DFT results

## PbCaSr2S4 (P2/m)
HSE06 hybrid DFT results
computed energy band gap: 3.1 eV

## AlEuSr2 (P4mm)
HISS results
volume per atom: 42 Å^3/atom

## PdNa2S2 (Immm)
r2SCAN+D3(BJ) results
remark: doubtful
electron effective mass m*: 0.42 m₀

## AlFe2Zr2 (Immm), +3% uniaxial strain parallel to [100]
r2SCAN meta-GGA results
cell length a: 4.202 Å
cell length b: 5.129 Å
lattice parameter c: 7.547 Å
ρ_calc: 6.558 g/cm³
average nearest-neighbour interatomic distance: 2.416 Å
smallest first-neighbour distance of aluminum: 2.589 Å

## B3Al2N3P2 (R3m)
HSE06 hybrid DFT results
electronic DOS in a window of about ±0.2 eV centered on the Fermi energy: 0.086 states/eV per atom

## Mo2Si (I4/mcm)
DFT (PBEsol) results
E_form: -0.4 eV/atom

## CuPb2S3 (Immm)
MS-B86bl results
volume per atom: 23 Å^3/atom

## PdTeSe4 (P2/m)
PET-OMAD-S (machine-learned potential) results
θD^el: 183.2 K

## Cd2Rh (P4/mmm)
r2SCAN meta-GGA results
electronic DOS in a window of about ±0.4 eV centered on the Fermi energy: 0.340 states/eV per atom
highest zone-center phonon frequency of the computed cell: 228.7 cm⁻¹

## GaZnSc2 (P4/mmm)
PET-OMAD-S (machine-learned potential) results
bulk modulus B: 80 GPa

## CdZn2O3 (Cmc2_1)
HSE06 hybrid DFT results
volume per atom: 13 Å^3/atom

## AuInSn (P42/mmc)
DFT (PBEsol) results
volume per atom: 24 Å^3/atom

## ZrCa6Se8 (Fm-3m)
PET-MAD-S 1.6 (machine-learned potential) results
remark: without LO-TO splitting
highest-frequency Γ mode without LO–TO splitting: 271 cm⁻¹

## Cu2LaSrP2 (P-3m1)
SOGGA results
volume per atom: 20 Å^3/atom

## CaSrS2 (P4/mmm)
PET-MAD-S 1.6 (machine-learned potential) results
volume per atom: 26 Å^3/atom

## Zr2GeN (P6_3/mmc)
r2SCAN+rVV10 results
electronic DOS in a window of about ±0.2 eV centered on the Fermi energy: 0.392 states/eV per atom